Calculated properties

hafnium zirconium titanium sulfide Hf2ZrTiS8 in P3m1, neutral V_S (site 8 of 8), 36-atom cell; DFT (LDA) (remark: doubtful); net spin moment of the cell: 0.001 μB
magnesium cadmium zinc oxide Mg4CdZn3O8 in P1, neutral V_Mg (site 1 of 4), 32-atom cell; DFT-PBEsol (remark: doubtful: the moment doesn't fit the electron count, so bands are partly filled on this k-mesh); net spin moment of the cell: 1.509 μB; largest spin moment on one atom: 0.301 μB
Rb2CdCl2Br2 in I4/mmm, neutral V_Rb, 35-atom cell; r2SCAN+rVV10; net spin moment of the cell: 1 μB; largest spin moment on one atom: 0.143 μB
Ga7P6As in R3m, Ge substituting for Ga (site 6 of 7), 1 in 21; HSE12 (remark: doubtful); net spin moment of the cell: 0.500 μB; largest spin moment on one atom: 0.060 μB
CrHg5O6 in C2/c, Ag substituting for Hg (site 1 of 3), 1 in 10; TASK; net spin moment of the cell: 0.993 μB; largest spin moment on one atom: 0.429 μB
zinc-blende MgSe, Re_Mg, 1 in 27; DFT-r2SCAN; net spin moment of the cell: 0.997 μB; largest spin moment on one atom: 0.618 μB
InAl3P4 in R3m, neutral Al vacancy (site 1 of 3), 32-atom cell; DFT-HSE06 (remark: doubtful); net spin moment of the cell: 0.500 μB; largest spin moment on one atom: 0.131 μB
BaSrTl2I6 in R3, neutral Sr-on-Tl antisite (site 2 of 2), 30-atom cell; r2SCAN+D3(BJ)-ATM; net spin moment of the cell: 1 μB; largest spin moment on one atom: 0.357 μB
intermetallic Mn2CoAl in F-43m, Au_Co, 12.5% Au; rVV10 (remark: doubtful: the moment doesn't fit the electron count, so bands are partly filled on this k-mesh); net spin moment of the cell: 39.54 μB; largest spin moment on one atom: 2.630 μB
RbScS2O8 in P-3, neutral H interstitial, 36-atom cell; DFT (LDA); net spin moment of the cell: 1 μB; largest spin moment on one atom: 0.766 μB
neptunium silicide NpSi3 in P4/mmm, neutral V_Si (site 2 of 2), 32-atom cell; DFT-r2SCAN (remark: doubtful); net spin moment of the cell: 0.799 μB
Ga4P3Sb in P3m1, neutral P vacancy (site 1 of 3), 32-atom cell; DFT-r2SCAN (remark: doubtful: the moment doesn't fit the electron count, so bands are partly filled on this k-mesh); net spin moment of the cell: 0.561 μB; largest spin moment on one atom: 0.097 μB
indium gallium aluminum nitride InGa3Al2N6 in P2, neutral V_Ga (site 2 of 2), 24-atom cell; PBEsol+SOC; net spin moment of the cell: 3 μB; largest spin moment on one atom: 0.474 μB; largest orbital moment on one atom, in size: 0.001 μB
rubidium magnesium zinc fluoride Rb2MgZnF6 in P4/mmm, Ga_Zn, 1 in 4; mBEEF; net spin moment of the cell: 1 μB; largest spin moment on one atom: 0.561 μB
Fe3GaSn2 in P6/mmm, neutral Ga vacancy, 36-atom cell; DFT-r2SCAN (remark: doubtful: the moment doesn't fit the electron count, so bands are partly filled on this k-mesh); net spin moment of the cell: 1.426 μB; largest spin moment on one atom: 2.645 μB
thorium iron hydride ThFeH6 in R-3m, Y_Th, 1 in 4; DFT-PBEsol; net spin moment of the cell: 1 μB; largest spin moment on one atom: 0.371 μB
rubidium rhodium fluoride Rb3RhF6 in P-1, neutral Rb_i, 30-atom cell; r2SCAN+D3(BJ); net spin moment of the cell: 1 μB; largest spin moment on one atom: 0.749 μB
AgInSe2O8 in C2/m, F_O (site 2 of 3), 1 in 32; r2SCAN+D3(BJ); net spin moment of the cell: 1 μB; largest spin moment on one atom: 0.385 μB
KIBr2 in R-3m, Te_Br, 1 in 14; DFT-r2SCAN; net spin moment of the cell: 1 μB; largest spin moment on one atom: 0.440 μB
intermetallic Co2Ag3Cu3 in R-3m, Ni_Cu (next to 6 Co and 6 Cu), 16.7% Ni; DFT-r2SCAN (remark: doubtful: differences from other cells or methods may come from unequal k-meshes, smearings or other settings); net spin moment of the cell: 8.422 μB
LiBC4N4 in P-43m, Ge substituting for B, 1 in 4; DD-r2SCANH; net spin moment of the cell: 1 μB; largest spin moment on one atom: 0.125 μB
calcium tin oxide Ca6Sn2O in Fm-3m, Mn_Sn, 1 in 8; r2SCAN+rVV10 (remark: doubtful: the moment doesn't fit the electron count, so bands are partly filled on this k-mesh); net spin moment of the cell: 5.5 μB; largest spin moment on one atom: 5.130 μB
chalcopyrite CdGeAs2 in I-42d, Cr substituting for Ge, 1 in 8; PBEsol+U; net spin moment of the cell: 2.015 μB; largest spin moment on one atom: 3.327 μB
Al4CO4 in Cmc21, Cl substituting for C, 1 in 4; WC; net spin moment of the cell: 1 μB; largest spin moment on one atom: 0.252 μB